the reaction cyclo[C(CH2CH)CHCHCHCH]* + O* → cyclo[C(CH2C)CHCHCHCH]* + OH* on Ir(100) | rev-vdW-DF2 | d<sub>TS</sub>(C-H), breaking bond 1.37 Å | H–O distance in the transition state, forming bond 1.27 Å | transition-state imaginary-mode wavenumber with immobile slab atoms, sign dropped 1520 cm⁻¹ | net charge on the adsorbate at the saddle point (Bader partitioning) -0.94 e | ZPE correction to E<sub>a</sub>,fwd -0.14 eV
reaction Ru(cymene)(tmm)* → Ru(CH2C(CH)CH2)(cymene)* + H* on Ru(0001) precovered with 7.5 NH per nm², 1.59 nm² cell, cymene: p-cymene, tmm: trimethylenemethane | rev-vdW-DF2 (remark: the layer has a lower arrangement that the search missed) | d<sub>TS</sub>(C-H), breaking bond 1.61 Å | transition-state imaginary-mode wavenumber with immobile slab atoms, sign dropped 962 cm⁻¹ | net charge on the adsorbate at the saddle point (Bader partitioning) -0.26 e | ZPE correction to E<sub>a</sub>,fwd -0.19 eV